Simulation summary

GaLiO4Si (C2/m, monoclinic), neutral Li vacancy (V_Li), 28-atom cell, from the pure elements / r²SCAN / defect formation energy: 5.64 eV
vanadium tungsten carbide (VWC) (Pmn2_1, orthorhombic), (100) slab, 4.4 Å film / PBE / mean distance to the nearest neighbour: 1.993 Å / distance between the film's outermost nuclei: 3.135 Å / shortest distance between two atoms: 1.935 Å
MnP-type PtGe (Pnma), (001) surface, 15.2 Å film / PBEsol / density of states within about 0.2 eV of the Fermi level: 0.363 states/eV per atom
Hf-Ga compound Hf2Ga (I4/mcm, tetragonal), (101) slab, 6.2 Å film / PBE / surface energy: 1.81 J/m2
GeN4Si2 (Pm, monoclinic), S substituting for N (S_N) (site 4 of 8), 6.25% S / PBEsol / net spin moment of the cell: 1 μB / largest spin moment on one atom: 0.089 μB
SSeW, 2D sheet / HSE06@PBE / calculated widest gap near the Fermi level: 2.293 eV / calculated gap between filled and empty levels: 2.293 eV
As3GaIn5P3 (Pm, monoclinic) / WC / calculated band gap: 0.31 eV
Sc2TaNbO8 (P2) / PBE (remark: doubtful) / hole mass (harmonic mean over directions): 2.756 m_e
Ge2Si2TaW (Amm2, orthorhombic), (010) slab, 9.3 Å film / PBEsol / surface energy: 2.23 J/m2
Hf2TiS6 (C2/m), sheet, 1 layer / LDA / electron affinity: 5.85 eV
TaWS4 (P-6m2), neutral Ta-on-W antisite, 24-atom cell, from the pure elements / LDA (remark: doubtful: it includes the strain energy of another functional's geometry) / defect formation energy: -0.73 eV
wurtzite InAs (P63mc), (10-10) surface, 11.3 Å film / LDA (remark: doubtful: it includes the strain energy of another functional's geometry) / surface energy: 0.54 J/m2; vs lab value: InAs (F-43m): surface energy 0.43 J/m² (single crystal, (110) face, indentation)